First-principles data

At the r2SCAN level, the (001) surface plane of Pd$_{2}$BaSi$_{2}$ (Cmcm) (top layer half a layer of Ba, then Si) shows a work function of 1.22 eV.
According to r2SCAN, the (100) surface plane of tetragonal CuMnAs (P4/nmm) (top layer CuMnAs, then CuMnAs) has a work function of 4.18 eV.